First-principles data

## CdZnS₂ (Pmm2, #25), Zn(Cd)⁰ center (site 2 of 2), 24-atom cell, from the pure elements
HSE06 results
remark: doubtful: it includes the strain energy of another functional's geometry
defect formation energy: -0.4 eV

## (100)-oriented LaPtPdAl₂ surface (P4/nmm, #129), 4.4 Å film
HSE12s results
calculated band gap: 0.0 eV

## LaYCu2Si2, (11-20) film, about 8 Å thick (on the ordered crystal's own axes), with Ni for the outermost Cu
r2SCAN results
work function: 3.5 eV

## Ni₅Cu₇ (C2/m, #12), Ag(Ni) center (next to 10 Cu and 2 Ni), 1 in 15
PBEsol results
substitution energy: 0.4 eV

## Cu2In3Ga (P-4m2), neutral O interstitial, 24-atom cell, from the pure elements
PBEsol results
remark: doubtful
defect formation energy: -1.2 eV

## BaSb (P-62m), neutral Sb vacancy (site 1 of 2), 36-atom cell
HSE06 results
calculated widest gap near the Fermi level: 0.839 eV
calculated gap between filled and empty levels: 0.000 eV

## (101̄0)-oriented Sr₂Mg₆Sn₃ surface (P6̄2m, #189), 22.4 Å film
r2SCAN results
mean distance to the nearest neighbour: 2.990 Å
distance between the film's outermost nuclei: 20.67 Å
shortest distance between two atoms: 2.822 Å

## CaPtGe (P31m, #157), V(Pt)⁰ center (next to 3 Ca and 6 Ge), 27-atom cell, from the pure elements
r²SCAN+SOC results
defect formation energy: 2.3 eV

## (101̄0)-oriented CuPtF₆ surface (R3̄, #148), 7.2 Å film
r2SCAN results
remark: doubtful: the gap is so narrow that the bands may be crossed or inverted
calculated band gap: 0.1 eV

## Ti₈Ga₄CN₃ (P3̄m1, #164), Al(Ga) center (site 1 of 2), 8.33% Al
MS-PBEl results
density of states within about 0.4 eV of the Fermi level: 0.405 states/eV per atom

## CaZrN2 (Imma)
MACE-MPA-0 (machine-learned potential) results
volume: 13 Å³ per atom

## monazite-type LaAsO4 (P21/c), neutral O vacancy (site 4 of 4), 24-atom cell
HSE06 results
calculated widest gap near the Fermi level: 5.200 eV
calculated gap between filled and empty levels: 5.200 eV

## (100)-oriented TiV₂N surface (P4/nmm, #129), 6.0 Å film
r²SCAN+D3(BJ)-ATM results
density of states within about 0.2 eV of the Fermi level: 1.006 states/eV per atom

## Nb₂Sn₄S₆Se₅Cl (P3m1, #156), far pair
HSE06+D3(BJ) results
remark: doubtful: it includes the strain energy of another functional's geometry
interaction energy of the pair (negative for attraction): -0.030 eV

## Sr2Ca2S3O (Imm2)
r2SCAN results
volume: 23 Å³ per atom

## Pd3Au2Al (C2/m), neutral Al vacancy, 36-atom cell, from the pure elements
r2SCAN results
defect formation energy: 3.0 eV

## La₃CoAl₃Sn₂ (P31m, #157), Sn(Al)⁰ center, 27-atom cell
LDA results
density of states within about 0.4 eV of the Fermi level: 0.546 states/eV per atom
spin polarisation near the Fermi level: 1.74 %
net spin moment of the cell: 1.051 μB
largest spin moment on one atom: 0.448 μB

## SrAsH (R3m, #160), V(H)⁰ center, 48-atom cell, from the pure elements
MACE-MPA-0 (machine-learned potential) results
defect formation energy: 0.4 eV

## (110)-oriented Ni₄AgAl₅ surface (P4/mmm, #123), 8.1 Å film
HSE06 results
work function: 4.7 eV

## (110)-oriented TaMo₂ surface (P4/mmm, #123), 4.5 Å film
HISS results
remark: doubtful: it includes the strain energy of another functional's geometry
surface energy: 3.4 J/m²

## famatinite-type Cu₃AsSe₄, P(Se) center, 1 in 16
PBEsol+D3 results
density of states within about 0.4 eV of the Fermi level: 0.411 states/eV per atom

## Sn2Ge3 (C2), Bi substituting for Sn (next to 2 Ge and 2 Sn), 1 in 12
PET-OMAD-S (machine-learned potential) results
substitution energy: 0.5 eV

## Rb₂PdF₃Br (Amm2, #38), V(Pd)⁰ center, 28-atom cell, from the pure elements
PBEsol results
defect formation energy: 2.6 eV

## (112̄0)-oriented Ge₂SeTe surface (R3m, #160), 8.2 Å film
BLYP results
calculated band gap: 0.9 eV